| formula | method | calculated smallest direct gap from G0W0 with spin-orbit coupling [eV] | lowest direct bandgap relative to the fundamental bandgap (one-shot GW with spin-orbit interaction) [eV] |
|---|---|---|---|
| triclinic Rb-feldspar (RbAlSi$_{3}$O$_{8}$) | G₀W₀@r²SCAN (with r²SCAN's spin-orbit coupling added) | 8.73 | 0.08 |